Simulation summary

| compound | system | method | remark | result |
|---|---|---|---|---|
| clean W(110) | reaction Hf(NMe2)4 → C8H23HfN4* + H* (by C-H scission; Hf(NMe2)4 = tetrakis(dimethylamido)hafnium) at a full inhibitor layer of (tert-butyl)(dimethylamino)dimethylsilane (bound by SiMe2(tBu)(NMe2) → SiC8H20N* + ½ H2; 2.0 per nm²), less one molecule per cell,, lateral cell area: 1.48 nm² | optB88-vdW//r2SCAN+rVV10 | not checked against measurements | reaction energy (from the separated reactants to the adsorbed products) -2.09 eV |
| Si(100)-(2×1):NH₂,H (one pair per dimer, NH₂ confined to one side of the dimer row) | reaction Si-H* + MoCl5 → Si-Cl* + MoHCl4 at a full inhibitor layer of butanethiol (bound by BuSH + NH2* → C4H9S* + NH3; 3.4 per nm²), less one molecule per cell,, lateral cell area: 1.18 nm² | rev-vdW-DF2//r2SCAN+rVV10 | not checked against measurements | reaction energy (from the separated reactants to the adsorbed products) -0.80 eV; reaction energy (from the separated reactants to the separated products) -0.14 eV |
| amorphous SiO2 with 4.1 OH per nm² | reaction Ru(tmm)(CO)3 → Ru(tmm)(CO)2* + CO (Ru(tmm)(CO)3 = tricarbonyl(trimethylenemethane)ruthenium) at a full inhibitor layer of phenol (bound by phenol + OH* → C6H5O* + H2O; 4.1 per nm²), less one molecule per cell,, 1.45 nm² cell | HSE06-D3(BJ)//r2SCAN+rVV10 | not checked against measurements; a product has no bond to the surface, and might desorb; one patch of a glass that a learned potential made; the slab has a lower form | reaction energy (from the separated reactants to the adsorbed products) 1.66 eV; reaction energy (from the separated reactants to the separated products) 1.97 eV |
| a-HfO₂ slab with 6.7 surface OH per nm² | reaction Hf(NO3)4 → Hf(NO3)3* + NO3* at a full inhibitor layer of aniline (bound by aniline + OH* → C6H6N* + H2O; 4.2 per nm²), less one molecule per cell,, lateral cell area: 1.19 nm² | rev-vdW-DF2//r2SCAN+rVV10 | not checked against measurements; one patch of a glass that a learned potential made | reaction energy (from the separated reactants to the adsorbed products) -0.13 eV |